First-principles data

compound	case	functional	remark	result
amorphous SiO2 with 4.1 OH/nm²	reaction O-H* + Ru(EtCp)2 → O-Ru(EtCp)* + EtCpH (Ru(EtCp)2 = bis(ethylcyclopentadienyl)ruthenium) at a full inhibitor layer of (tert-butyl)(dimethylamino)dimethylsilane (bound by SiMe2(tBu)(NMe2) + H* → SiC6H15* + C2H7N; 2.1 per nm²), less one molecule per cell,, 1.45 nm² cell	r2SCAN+rVV10	an unconfirmed saddle; one patch of a glass that a learned potential made; the slab has a lower form	reacting H–C bond distance at the saddle point 1.12 Å; reacting Ru–O bond distance at the saddle point 3.00 Å; reacting O–H bond distance at the saddle point 2.27 Å; rTS(Ru–C), shortest of 5 reacting contacts 2.17 Å; maximum reacting Ru-C separation at the transition state among 5 2.45 Å
amorphous HfO2 with 6.7 OH/nm²	reaction O-H* + Hf(MeCp)2Me(OMe) → O-Hf(MeCp)2(OMe)* + CH4 (Hf(MeCp)2Me(OMe) = methoxo(methyl)bis(methylcyclopentadienyl)hafnium) at a full inhibitor layer of ethanol (bound by EtOH + OH* → C2H5O* + H2O; 5.9 per nm²), 1.19 nm² cell	r2SCAN+rVV10	a surface atom is drawn up, over an unknown barrier; an unconfirmed saddle; one patch of a glass that a learned potential made	reacting H–C bond distance at the saddle point 1.50 Å; reacting Hf–O bond distance at the saddle point 2.24 Å; reacting O–H bond distance at the saddle point 1.15 Å; reacting Hf–C bond distance at the saddle point 2.56 Å